Within r2SCAN, Ag3Ga (space group P-6m2) is found to have an elastic Debye temperature of 227.7 K.
Ba2NiLi (space group R3m) was studied in PBEsol, where its elastic Debye temperature equals 124.0 K.